formula	functional	closest B separation at the diffusion saddle point (lowest-barrier hop) [Å]	transition-state height above the clean surface's topmost atom, for the lowest-barrier hop [Å]	Bader charge at the saddle point of the lowest-barrier hop [e]	Hirshfeld spin moment (absolute value) of the diffusing adatom at the top of the lowest hopping barrier [Bohr magnetons]
isolated Nb adatom on an h-BN monolayer	r2SCAN+rVV10	2.52	2.37	0.21	4.32